{"formula": "Si(100)-(2×1), with one NH2 and one H on each dimer, and every NH2 on the same side of the row", "case": "reaction N-H* + GaMe3 → N-GaMe2* + CH4 (first ligand exchange), 1.18 nm² cell", "xc": "transition-state theory on rev-vdW-DF2//r2SCAN+rVV10", "remark": "r2SCAN+rVV10 missed its lab check on barriers", "log10(r/s⁻¹) per free site from the gas at 1 Torr and 100 °C": -3.8, "log10(r/s⁻¹) per free site from the gas at 1 Torr and 200 °C": -3.0, "log10(r/s⁻¹) per free site from the gas at 1 Torr and 300 °C": -2.4, "log10(r/s⁻¹) per free site from the gas at 1 Torr and 400 °C": -2.0, "log10 of the rate constant (s⁻¹) for reaction from the adsorbed state at 100 °C": -0.9, "log10 of the rate constant (s⁻¹) for reaction from the adsorbed state at 200 °C": 2.3}
{"formula": "alpha-cristobalite SiO2 (101) surface, single silanol coverage 4.9 /nm²", "case": "reaction O-GaMe2* + NH3 → O-GaMe(NH2)* + CH4 (co-reactant's ligand exchange; following O-H* + GaMe3 → O-GaMe2* + CH4; the grafted Ga is bonded to one O and one OH of the surface), 1.63 nm² cell", "xc": "transition-state theory on r2SCAN+rVV10", "remark": "this method missed its lab check on barriers", "log10(rate/s⁻¹) per free site from the gas at 1 Torr, 300 °C": -0.5, "log10(rate/s⁻¹) per free site from the gas at 1 Torr, 400 °C": -0.2, "log10 of the rate constant in s⁻¹ from the adsorbed state at 100 °C": -4.3, "log10 of the rate constant in s⁻¹ from the adsorbed state at 200 °C": -1.0, "log10 of the rate constant in s⁻¹ from the adsorbed state at 300 °C": 1.1, "log10 of the rate constant in s⁻¹ from the adsorbed state at 400 °C": 2.6}